r²SCAN+rVV10 run on parallel bilayer GaSe sliding from the AbbA BccB to the AbbA CaaC configuration, at +4% biaxial strain, sites lettered from the bottom, anions in capitals (remark: this method missed its lab check) finished: shear domain wall thickness in the FK model = 3.85 nm
optB86b-vdW run on bilayer of H-WSTe (Te-W-S from the bottom) on H-WSTe (S-W-Te from the bottom) sliding from AbA BcB to AbA CaC stacking, sites lettered from the bottom, anions in capitals (remark: the same calculation in r2SCAN+rVV10 missed its lab check; sensitive to the choice of valence shells) finished: shear domain wall thickness in the FK model = 4.41 nm
rev-vdW-DF2 run on bilayer of MoSSe (Se-Mo-S from the bottom) over MoSSe (S-Mo-Se from the bottom) along the sliding path from AbA BcB to AbA CaC, at -2% biaxial strain, sites lettered from the bottom, anions in capitals (remark: the same calculation in r2SCAN+rVV10 missed its lab check; sensitive to the choice of valence shells) finished: shear domain wall thickness in the FK model = 4.36 nm
optB86b-vdW run on a bilayer of GaSe-type In2SSe (S-In-In-Se from the bottom) on GaSe-type In2SSe (Se-In-In-S from the bottom) sliding from AbbA BccB to AbbA CaaC stacking, sites lettered from the bottom, anions in capitals (remark: the same calculation in r2SCAN+rVV10 missed its lab check; sensitive to the choice of valence shells) finished: shear domain wall thickness in the FK model = 3.08 nm